Calculated properties

Within an optimally tuned hybrid (PBE-based, with a spin-orbit correction), wolframite-type ScTaO4 is found to have a calculated smallest vertical gap minus fundamental gap at the optimally tuned hybrid level of 0.00 eV.